α-Al2O3 (space group R-3c), Ca on Al's site next to interstitial Cu, charge 0, atom: Al with 6 O at 1.80 to 2.14 Å and 1 Cu at 2.17 Å, 2.2 Å from the defect by r2SCAN meta-GGA → Al Bader charge q (ground state) 2.48 e, Al Bader charge variation ΔQ with respect to the perfect lattice -0.04 e
bare AlN(10-10), surface Al atom (bonded to 3 N, and to C of the adsorbate; level with the adsorbate-free surface's top heavy atom; one of 2 alike) beside adsorbed RuCp2 (with a ligand detached from its metal), coverage 1.08 per nm² by r2SCAN on r2SCAN+rVV10 geometries (remark: partly dissociated, with a bond stretched by over 18%) → ground-state QTAIM charge of Al 2.37 e, final-state partial charge on Al from Bader analysis, including the charge of the core hole 2.49 e
pristine aluminum (111) substrate, Al atom (in AlCl2; bonded to 2 Cl, and to 2 Al of the surface) of the adsorbed product of the step AlCl3 → AlCl2* + Cl*, adsorption density 0.91 nm⁻² by r2SCAN on r2SCAN+rVV10 geometries (remark: the product may have lower forms) → ground-state QTAIM charge of Al 1.17 e, final-state partial charge on Al from Bader analysis, including the charge of the core hole 0.39 e, core-hole-induced increase in the adsorbate's Bader electron count (overestimates CT) 1.57
distorted cubic TaN(100) without adsorbates, Al atom (bonded to 3 C, and to N of the surface) of intact adsorbed AlEt3, adsorption density 0.65 nm⁻² by r2SCAN on r2SCAN+rVV10 geometries (remark: the thin slab distorts; the surface is metastable, as it has a lower form) → ground-state QTAIM charge of Al 2.30 e, final-state partial charge on Al from Bader analysis, including the charge of the core hole 2.33 e, core-hole-induced increase in the adsorbate's Bader electron count (overestimates CT) 0.49
TiN(100) (clean surface), Al atom (in CH3Al; bonded to C, and to N of the surface) of the adsorbed product of the step AlMe2* → AlMe* + Me* (earlier: AlMe3 monomer dissociates at its bond to Me), adsorption density 0.86 nm⁻² by r2SCAN on r2SCAN+rVV10 geometries (remark: the program warned about the relaxation's electronic state; the product may have lower forms) → ground-state QTAIM charge of Al 0.98 e, final-state partial charge on Al from Bader analysis, including the charge of the core hole 0.62 e, core-hole-induced increase in the adsorbate's Bader electron count (overestimates CT) 1.21
clean C54-TiSi2(001), Al atom (in CH3AlCl2; bonded to C and 2 Cl, and to 2 Si and 2 Ti of the surface) of reacted AlMeCl2 (inserted into a surface bond), adsorption density 0.64 nm⁻² by r2SCAN on r2SCAN+rVV10 geometries (remark: the thin slab distorts; the surface is metastable, as it has a lower form; other products may be lower) → ground-state QTAIM charge of Al 2.08 e, final-state partial charge on Al from Bader analysis, including the charge of the core hole 1.23 e, core-hole-induced increase in the adsorbate's Bader electron count (overestimates CT) 1.53
zinc-blende AlAs (space group F-43m), vacancy of Al next to a vacancy of As, charge 0, atom: Al with 3 As at 2.39 to 2.41 Å, 3.0 Å from the defect by r2SCAN meta-GGA → Al Bader charge q (ground state) 1.89 e, Al Bader charge variation ΔQ with respect to the perfect lattice -0.10 e
(0001) face of hexagonal-phase La2O3 after hydroxylation, with OH at an areal density of 10.0 nm⁻², Al atom (in C3H7AlO; bonded to O, and to 3 O of the surface) of the adsorbed product of the step O-H* + O-AlMe(OiPr)* → (O)2Al(OiPr)* + CH4 (earlier: AlMe2(OiPr) monomer binds at O-H and loses Me as CH4), adsorption density 0.83 nm⁻² by r2SCAN on r2SCAN+rVV10 geometries (remark: one of several forms of this termination; the surface is metastable, as it has a lower form; the product may have lower forms; a little less sure, as it converged slowly) → final-state partial charge on Al from Bader analysis, including the charge of the core hole 2.90 e, core-hole-induced increase in the adsorbate's Bader electron count (overestimates CT) 0.41
cubic scandium sesquioxide, aluminum substitutional on scandium adjacent to a fluorine substitutional on oxygen, charge +1, on the Sc site with 6 O at 2.12 Å, atom: Al with 5 O at 1.85 to 1.94 Å and 1 F at 2.29 Å, part of the defect by r2SCAN meta-GGA → Al Bader charge q (ground state) 2.51 e
HfB2 (space group P6/mmm), Al migration by the interstitial mechanism by r2SCAN meta-GGA → Bader charge on Al at the saddle point 1.79 e, transition-state aluminum magnetic moment 0 μ_B, relaxation volume at the saddle point 19.7 Å3, d_min(Al-B) at the TS 1.92 Å, d_min(Al-Hf) at the TS 2.18 Å
hafnium(IV) carbide (space group Fm-3m, #225), interstitial aluminum by r2SCAN meta-GGA → net Bader charge of aluminum 2.27 e, magnetic moment on the Al atom 0 μ_B, relaxation volume ΔV_rel 18.1 Å3, shortest Al-C interatomic distance 1.97 Å, shortest Al-Hf interatomic distance 2.36 Å